Calculated properties

r2SCAN meta-GGA run on ZnCaSr2Ba [No. 123] finished: principal EFG component Vzz at the Zn site = -0.73 ×10²¹ V/m², (Vxx − Vyy)/Vzz at the Zn site = 0.00, abs(CQ) for Zn = 2.15 MHz, highest zero-field quadrupole resonance frequency of the Zn nuclei = 0.644 MHz
r2SCAN meta-GGA run on Sr3IrZn2 [Pnma] finished: principal EFG component Vzz at the Ir site = 12.0 ×10²¹ V/m², (Vxx − Vyy)/Vzz at the Ir site = 0.23, abs(CQ) for Ir = 237 MHz, highest zero-field quadrupole resonance frequency of the Ir nuclei = 120 MHz
r2SCAN meta-GGA run on CoGd2Ge2 [No. 12] finished: average volume per atom = 20.4 Å3/atom
r2SCAN shifted to the HSE06 gap run on LaMoN3 [Pm] finished: threshold energy for direct absorption of 10 per micrometer = 2.40 eV
G₀W₀@HSE06 run on TiCu3LiS4 [No. 215], on the r2SCAN structure finished: calculated direct band gap = 3.29 eV
HSE06 hybrid DFT run on C (carbon) [No. 227], phosphorus at a substitutional site complexed with phosphorus at a substitutional site (remark: P_C–P_C(-1) is lower with its parts further apart) finished: binding energy Eb (P(C)⁰ + P(C)⁰ + e⁻ ⇌ (P(C)-P(C))¹⁻, > 0 is attractive) = 0.32 eV
r2SCAN+rVV10 run on P21/c Co2Al9(101) on Pmn21 Cu2MgSiSe4(110) finished: dipole-induced potential shift at the interface = -0.26 eV
HSE06 + spin-orbit coupling run on Zr2LaF11 [No. 72], conduction-band electrons finished: absolute Seebeck coefficient S(T = 300 K) at doping level N = 1e+18 cm⁻³ = -686 μV K⁻¹, absolute Seebeck coefficient S(T = 300 K) at doping level N = 1e+19 cm⁻³ = -487 μV K⁻¹, absolute Seebeck coefficient S(T = 300 K) at doping level N = 1e+20 cm⁻³ = -290 μV K⁻¹, absolute Seebeck coefficient S(T = 300 K) at doping level N = 1e+21 cm⁻³ = -104 μV K⁻¹
r2SCAN+rVV10 run on Au2Ba3Sb2 [No. 12], 197Au Mössbauer resonance finished: quadrupole splitting (QS) at the Au site = 4.21 mm/s, principal EFG component Vzz at the Au site = 39.7 ×10²¹ V/m², (Vxx − Vyy)/Vzz at the Au site = 0.06
HSE06 + spin-orbit coupling run on Bi2Ge2Te5 [R3m] finished: Seebeck coefficient along c at zero doping and T = 300 K = 6 μV K⁻¹, Seebeck coefficient along c at zero doping and T = 600 K = -39 μV K⁻¹, Seebeck coefficient along c at zero doping and T = 900 K = -24 μV K⁻¹
r2SCAN with HSE06 band edges run on SrMg2N2 [P-3m1], Fe on Mg's site finished: (4+/3+) transition level above the valence band = 0.19 eV, (3+/2+) triple donor level above the valence band = 0.24 eV
r2SCAN meta-GGA run on garnet-type Rh2Ca3Ge3O12, at 600 K finished: phonon frequency below which 50% of the heat is carried = 59 1/cm, phonon frequency below which 90% of the heat is carried = 163 1/cm